First-principles data

According to DFT-r2SCAN, a neutral V(Fe) center in orthorhombic Fe5Al6 (space group Immm) (site 4i at 0 0 0.31, Fe-rich) has an E_f of 0.3 eV.
At the DFT-r2SCAN level, the (100) wurtz-stannite AgCd2GaS4 surface (outermost layer AgGaS2, subsurface S, from the bulk band edges) shows an ionisation energy of 6.2 eV.